Computed values

* Lu2C3N6 (space group R32), +1.5% biaxial strain in the (10-10) plane: DFT (r2SCAN) static dielectric constant 8.8
* BeZn4SeTe4 (space group Imm2), +1.5% biaxial strain in the (001) plane: DFT (PBEsol) static dielectric constant 11.3
* CdGa2SiO6 (space group R3): DFT (PBEsol) static dielectric constant 14.8
* Rb2KCl3 (space group P-3m1, No. 164): DFT (PBEsol) static dielectric constant 5.3
* magnesium metaphosphate (MgP2O6) (space group P-31m, No. 162): DFT (PBEsol) static dielectric constant 9.2
* SrCaMo2O8 (space group I-4): DFT (PBEsol) static dielectric constant 11.3
* Rb4HgP2 (space group R-3m): DFT (PBEsol) (remark: doubtful) static dielectric constant 8.5
* Rb3YCl6 (space group R-3, No. 148): DFT (PBEsol) static dielectric constant 6.1
* TlO3Br (space group R3m, No. 160): DFT (r2SCAN) static dielectric constant 16.8
* Ca2MgCdO4 (space group Cmmm): DFT (r2SCAN) static dielectric constant 18.9
* ScYS3 (space group R3c, No. 161): DFT (PBEsol) static dielectric constant 19.9
* CsTlO2 (space group R3m, No. 160): SOGGA (remark: doubtful) static dielectric constant 15.5
* ZnAlGaO4 (space group Imma): DFT (r2SCAN) static dielectric constant 9.6
* Sc5InGaN7 (space group R3m, No. 160): DFT (PBEsol) static dielectric constant 46.8
* La2SSeH2 (space group P-3m1, No. 164): DFT (PBEsol) static dielectric constant 14.6
* ScAsO4 (space group P21/c): DFT (PBEsol) static dielectric constant 25.7